First-principles data

With detailed balance with unit sticking on RPBE//rev-vdW-DF2, we obtain for HCN adsorbed on Si-terminated PtSi(011) (axes b < a < c) (remark: the same calculation in rev-vdW-DF2 missed its lab check on binding energies) a common logarithm of the desorption rate coefficient k_des in s⁻¹ at 200 °C of 9.3, a common logarithm of the desorption rate coefficient k_des in s⁻¹ at 300 °C of 10.6 and a common logarithm of the desorption rate coefficient k_des in s⁻¹ at 400 °C of 11.5.
Calculations on SiBr₂(CH₃)₂_ads on tungsten (110) with detailed balance with unit sticking on optB88-vdW//rev-vdW-DF2 (remark: the same calculation in rev-vdW-DF2 missed its lab check on binding energies) yield a common logarithm of the desorption rate coefficient k_des in s⁻¹ at 200 °C of 7.2, a common logarithm of the desorption rate coefficient k_des in s⁻¹ at 300 °C of 8.7 and a common logarithm of the desorption rate coefficient k_des in s⁻¹ at 400 °C of 9.8.